DFT results

At the derived from the RPA on formation and cohesion (on PBEsol's orbitals) level, Sr2Sb (No. 139) shows a RPA formation energy of the compound per Sr atom of -1.46 eV.